Simulation summary

## Mn3Co5Ni2 (P4/mmm), (110) surface, 6.9 Å film
DFT (r2SCAN) results
remark: not the ground state
density of states N(E) averaged over approximately E_F ± 0.2 eV: 0.630 states/eV per atom
DOS spin polarization near E_F: -52.79 %
largest on-site spin moment: 4.075 μ_B

## Ca5Mg (P4/mmm), (110) surface, 5.6 Å film
DFT (r2SCAN) results
remark: doubtful
density of states N(E) averaged over approximately E_F ± 0.2 eV: 1.055 states/eV per atom

## Au2SnBi intermetallic (#59), (100) surface plane, 11.0 Å film
DFT-PBEsol results
remark: doubtful
density of states N(E) averaged over approximately E_F ± 0.2 eV: 0.417 states/eV per atom

## TaPd2Cu intermetallic (#123), (110) surface plane, 4.0 Å film
DFT (r2SCAN) results
density of states N(E) averaged over approximately E_F ± 0.2 eV: 0.848 states/eV per atom

## TiTa2NbC4 (I-4m2), (100) surface, 11.0 Å film
rev-vdW-DF2 results
density of states N(E) averaged over approximately E_F ± 0.2 eV: 0.425 states/eV per atom

## SrAg4Ge2 (Cmmm), (100) surface, 6.6 Å film
hybrid DFT (HSE06) results
density of states N(E) averaged over approximately E_F ± 0.2 eV: 0.363 states/eV per atom

## LaNbPO (#129), (100) surface plane, 6.0 Å film
DFT-PBEsol results
density of states N(E) averaged over approximately E_F ± 0.2 eV: 0.788 states/eV per atom

## IrRhCoAl3 (P4mm), (110) surface, 8.3 Å film
r2SCAN+rVV10 results
density of states N(E) averaged over approximately E_F ± 0.2 eV: 0.361 states/eV per atom
DOS spin polarization near E_F: -21.57 %
largest on-site spin moment: 1.181 μ_B

## ZrPtIn intermetallic (#216), (110) surface plane, 4.5 Å film
SG4 results
density of states N(E) averaged over approximately E_F ± 0.2 eV: 1.224 states/eV per atom

## CaYRh2 (P4/mmm), (110) surface, 4.8 Å film
DFT (r2SCAN) results
density of states N(E) averaged over approximately E_F ± 0.2 eV: 0.564 states/eV per atom

## TaV5W6 intermetallic, (001) slab, about 13 Å thick ({110} on the underlying cubic axes)
HISS results
density of states N(E) averaged over approximately E_F ± 0.2 eV: 0.672 states/eV per atom

## La2PdGa intermetallic (#123), (110) surface plane, 10.3 Å film
r2SCAN+SOC results
remark: doubtful
density of states N(E) averaged over approximately E_F ± 0.2 eV: 0.701 states/eV per atom